DFT results

Within HISS, Sn substituting for Ga near the a-Al2O3/a-InGa3Zn2O8 interface (distance to interface 1 = 1.1 Å, in a-InGa3Zn2O8, O coordination number 4) (remark: one site in one model; shallow levels aren't counted) is found to have a thermodynamically stable charge state for all Fermi levels in the gap of amorphous InGa3Zn2O8 of 1 e.